* Sn₃As₄ [No. 215]: DFT-LDA VRH shear modulus G 24.67 GPa, VRH-averaged elastic modulus E 62.65 GPa, elastic constant C11 67.77 GPa, elastic constant C12 34.16 GPa, elastic constant C44 31.91 GPa
* Ni [No. 225], started as Fmmm: ADP (force field) VRH shear modulus G 85.37 GPa, VRH-averaged elastic modulus E 221.3 GPa, elastic constant C11 242.1 GPa, elastic constant C12 150.7 GPa, elastic constant C44 129.5 GPa, structural energy difference ΔE relative to the fcc phase 0.00 meV atom⁻¹ [lab value: shear modulus 77 GPa (approximate), Young's modulus 207 GPa, C11 245 GPa (fcc), C12 147 GPa (fcc, single crystal), C44 123.5 GPa (fcc, single crystal, 300 K, adiabatic)]
* In₂HgAs₂Br₂ [No. 5], +2.25% shear strain between [001] and [010]: DFT (PBE) electron effective mass m* 0.29 m0
* Al₃AgLi₂O₆ [No. 12], -2.4% biaxial strain in the (001) plane: PBE+D3(BJ) calculated minimum vertical band gap 2.974 eV